Calculated properties

one Sc atom on a free-standing 1H-WSe₂ monolayer with a top-bottom Se vacancy pair at the closest possible separation; RPBE on r²SCAN+rVV10 geometries (remark: not checked against measurements); barrier to pass through the sheet from where it lands 3.07 eV